Computed values

formula  system  theory  remark  result
fcc Ir(110) slab with one C adsorbate atom per surface supercell  simulation cell covering 125 Å² of surface  LAK + Boltzmann transport  the same calculation in r2SCAN missed its lab check  drift-momentum loss fraction 1 − p on electron scattering (specular = 0) 0.618; one surface's contribution to (ρ − ρ$_0$)d in a thick film, averaged over all current directions 4.38 μΩ cm nm; excess resistivity × film thickness per surface, thick-film limit, for current flow along [1$\bar{1}$0] 3.40 μΩ cm nm; excess resistivity × film thickness per surface, thick-film limit, for current flow along [001] 5.37 μΩ cm nm; diffuse scattering cross section per defect 16.9 Å²; Δ(ρt)/n$_d$ with n$_d$ in nm⁻² (clean surface as reference) 1.19 μΩ cm nm
D513 Ni2Al3(11-20) with one adsorbed F atom per cell  simulation cell covering 135 Å² of surface  r2SCAN + Boltzmann transport  this method missed its lab check on pure metals  drift-momentum loss fraction 1 − p on electron scattering (specular = 0) 0.253; one surface's contribution to (ρ − ρ$_0$)d in a thick film, averaged over all current directions 7.70 μΩ cm nm; excess resistivity × film thickness per surface, thick-film limit, for current flow along [0001] 8.45 μΩ cm nm; excess resistivity × film thickness per surface, thick-film limit, for current flow along [1$\bar{1}$00] 6.93 μΩ cm nm; diffuse scattering cross section per defect 22.8 Å²; Δ(ρt)/n$_d$ with n$_d$ in nm⁻² (clean surface as reference) 6.94 μΩ cm nm
OsAl(110) (CsCl structure type) with a single Cl atom adsorbed per surface supercell  simulation cell covering 102 Å² of surface  LAK + Boltzmann transport  the same calculation in r2SCAN missed its lab check on pure metals; the bare face reconstructs in this cell  drift-momentum loss fraction 1 − p on electron scattering (specular = 0) 0.673; one surface's contribution to (ρ − ρ$_0$)d in a thick film, averaged over all current directions 7.46 μΩ cm nm; excess resistivity × film thickness per surface, thick-film limit, for current flow along [001] 3.64 μΩ cm nm; excess resistivity × film thickness per surface, thick-film limit, for current flow along [1$\bar{1}$0] 11.28 μΩ cm nm; diffuse scattering cross section per defect 11.9 Å²; Δ(ρt)/n$_d$ with n$_d$ in nm⁻² (clean surface as reference) 1.32 μΩ cm nm
hcp Ru(0001) roughened by a half-monolayer strip of its own atoms between two straight steps  step spacing ≈ 14.1 Å, surface cell area 76 Å²  LAK + Boltzmann transport  the same calculation in r2SCAN missed its lab check  drift-momentum loss fraction 1 − p on electron scattering (specular = 0) 0.453; one surface's contribution to (ρ − ρ$_0$)d in a thick film, averaged over all current directions 3.25 μΩ cm nm; thick-film resistivity increase times thickness per surface for current along [11$\bar{2}$0], parallel to the steps 1.92 μΩ cm nm; per-surface coefficient of the 1/thickness term in thick-film resistivity along [1$\bar{1}$00], across the steps 4.58 μΩ cm nm
bcc Mo(211) with one adsorbed Al atom per cell  146 Å² surface cell  PBEsol + Boltzmann transport  the same calculation in r2SCAN missed its lab check  drift-momentum loss fraction 1 − p on electron scattering (specular = 0) 0.595; one surface's contribution to (ρ − ρ$_0$)d in a thick film, averaged over all current directions 6.63 μΩ cm nm; excess resistivity × film thickness per surface, thick-film limit, for current flow along [1$\bar{1}$$\bar{1}$] 5.87 μΩ cm nm; excess resistivity × film thickness per surface, thick-film limit, for current flow along [01$\bar{1}$] 7.39 μΩ cm nm; diffuse scattering cross section per defect 24.5 Å²; Δ(ρt)/n$_d$ with n$_d$ in nm⁻² (clean surface as reference) 2.73 μΩ cm nm
Al-terminated θ-CuAl$_2$(110) surface with one O adatom per supercell  cut with its top layer 1.35 Å above the next (Al) layer, termination variant 1, 163 Å² surface cell  PBEsol + Boltzmann transport  the same calculation in r2SCAN missed its lab check on pure metals  drift-momentum loss fraction 1 − p on electron scattering (specular = 0) 0.536; one surface's contribution to (ρ − ρ$_0$)d in a thick film, averaged over all current directions 6.69 μΩ cm nm; excess resistivity × film thickness per surface, thick-film limit, for current flow along [001] 5.26 μΩ cm nm; excess resistivity × film thickness per surface, thick-film limit, for current flow along [1$\bar{1}$0] 8.14 μΩ cm nm; diffuse scattering cross section per defect 25.9 Å²; Δ(ρt)/n$_d$ with n$_d$ in nm⁻² (clean surface as reference) 3.24 μΩ cm nm
Al-terminated CsCl-type NiAl(111) with 15.6 O atoms per nm², deposited at random and annealed  ensemble average over 2 supercells, each 128 Å² in surface area  r2SCAN + Boltzmann transport  this method missed its lab check on pure metals  drift-momentum loss fraction 1 − p on electron scattering (specular = 0) 0.835; resistivity size-effect coefficient per surface, Δρ × t, thick-film limit 13.18 μΩ cm nm
fcc Al(111) with one adsorbed S atom per cell  111 Å² surface cell  LAK + Boltzmann transport  the same calculation in r2SCAN missed its lab check  drift-momentum loss fraction 1 − p on electron scattering (specular = 0) 0.636; resistivity size-effect coefficient per surface, Δρ × t, thick-film limit 6.14 μΩ cm nm; diffuse scattering cross section per defect 17.6 Å²; Δ(ρt)/n$_d$ with n$_d$ in nm⁻² (clean surface as reference) 1.70 μΩ cm nm